Calculated properties

1. RuAl (space group Pm-3m), step along [010] on the Al-ended (100) surface, unreconstructed, one layer high: RPBE on rescaled PBEsol geometries (remark: the same calculation in r2SCAN+rVV10 missed its lab check) step energy anisotropy β(this step)/β(step ∥ [011]) 1.09, isolated-step energy per unit length (extrapolated from terrace widths of 6.0 to 14.9 Å) 290.7 meV/Å
2. molybdenum (space group Im-3m), step along [001] on the (110) surface, no reconstruction, monolayer-high: r²SCAN+rVV10 on rescaled PBEsol geometries (remark: this method missed its lab check) step energy anisotropy β(this step)/β(step ∥ [1-11]) 1.30, isolated-step energy per unit length (extrapolated from terrace widths of 4.4 to 13.3 Å) 234.9 meV/Å
3. rhodium (space group Fm-3m), open step along [11-2] on the (111) surface, no reconstruction, monolayer-high: r²SCAN+rVV10 on rescaled PBEsol geometries (remark: this method missed its lab check; run without spin, though a magnetic state lies lower) step line energy normalized to that of the B step (close-packed, triangular microfacet) 1.20, isolated-step energy per unit length (extrapolated from terrace widths of 5.3 to 13.3 Å) 224.8 meV/Å
4. nickel monoaluminide (space group Pm-3m), step along [1-11] on the (110) surface, no reconstruction, monolayer-high: GGA-PBEsol (remark: the same calculation in r2SCAN+rVV10 missed its lab check) step energy anisotropy β(this step)/β(step ∥ [001]) 1.37, isolated-step energy per unit length (extrapolated from terrace widths of 5.8 to 12.9 Å) 136.5 meV/Å